TM run on GaI2 (gallium diiodide) (C2/m, monoclinic) finished: theoretical band gap = 1.37 eV
HSE06 hybrid DFT run on Ba3Sc2ZrSO8 (C2/m, monoclinic) finished: theoretical band gap = 0.00 eV